DFT results

compound	space group	theory	bulk modulus [GPa]	lab value
CsCl-type H4NCl	P-43m	GGA-PBEsol	28	H4NCl (solid, Pm-3m): bulk modulus 19.7 GPa
RuNi4Al5	P4/m	GGA-PBEsol	181	-
W3Ag	Immm	PET-OMat-S (machine-learned potential)	231	-
NiAu2	I4/mmm	EAM (force field)	154	-
Fe9Al8In4	P1	PET-OMat-S (machine-learned potential)	113	-
Au3SnBi2	Fmmm	r²SCAN	77	-
BaTl2O2	R-3m	r²SCAN+D3(BJ)	37	-
ordered Cd0.25Zn0.25Hg0.5Se0.75Te0.25	Cm	r²SCAN	50	-
ordered Zn0.75Cd0.25S0.25Se0.25Te0.5	Amm2	Stillinger-Weber (force field)	67	-
Co3NiCu10	C2	EAM (force field)	129	-
KMnVF6	P312	SevenNet-0 (machine-learned potential)	29	-
CuAg3Al3	R3	EAM (force field)	120	-
Ge5Sb3	Pm-3m	r²SCAN	69	-
Mg3Ir2CuIn3	P-62m	GGA-PBEsol	104	-
SbScO3	R3m	GGA-PBEsol	87	-
Ta5Ni8	R-3m	GGA-PBEsol	234	-
RuPtO4	P21/c	GGA-PBEsol	267	-
RbAgAu2Se2	C2/m	HSE	10	-
Pt4NiCo5	Cmmm	GGA-PBEsol	249	-
ZrTaCoSi2	I-4m2	GGA-PBEsol	173	-
KCuS	Pnma	GGA-PBEsol	19	-
MgIn2CuAl3Ge2	Amm2	PET-OMat-S (machine-learned potential)	56	-
VPdS2	P-6m2	PET-OMAD-S (machine-learned potential)	120	-
TaPtCu4	F-43m	EAM (force field)	183	-
BaMg5Al2	Immm	GGA-PBEsol	37	-
PdPtPTe3	C2/m	MACE-MPA-0 (machine-learned potential)	42	-
BaPdS2	Cmcm	optPBE-vdW	43	-
SrTaIr2Al	I-4m2	PET-OMat-S (machine-learned potential)	127	-
ScPd4Ga2Al	R-3m	PET-OMat-S (machine-learned potential)	129	-
Ti3Pt4Si4	Immm	PET-OMat-S (machine-learned potential)	179	-
Al7BSb8	Imm2	PET-OMat-S (machine-learned potential)	47	-
MgRuIrGe	F-43m	SevenNet-l3i5 (machine-learned potential)	191	-